O vacancy near the a-Al2O3/ZnO(11-20) interface, 0.5 Å into the ZnO from interface 1, at a site bonded to 1 Al + 3 Zn; TASK (remark: one site in one model; shallow levels aren't counted); stable charge with the Fermi level at the VBM of ZnO 2 e; stable charge with the Fermi level at the CBM of ZnO 0.00 e